{"formula": "otherwise H-covered Si(110)", "case": "band of the symmetric Si-H stretch of SiH2 bonded to Cl and Si (one mode per cell) at the reacting site after the step SiH2Cl2(g) → SiH2Cl* + Cl* (at two bonded surface atoms (bare Si and bare Si)), 1.3 nm² cell", "xc": "DFT-PBEsol", "remark": "not checked against measurements; the product may have lower forms", "out-of-plane IR intensity per cell [km/mol]": 0.6}
{"formula": "hydroxylated α-cristobalite SiO2(101) (single silanols, 4.9 OH/nm²)", "case": "band of the O-H stretch of OH bonded to Hf and Si (one mode per cell) at the reacting site before the step Hf-O-H* + SiCl4 → Hf-O-SiCl3* + HCl (earlier: HfCl4 binds at O-H and loses Cl as HCl, then H2O replaces the grafted group's Cl with OH, releasing HCl (three times)), A_cell = 1.6 nm²", "xc": "DFT-PBEsol", "remark": "not checked against measurements", "out-of-plane IR intensity per cell [km/mol]": 23}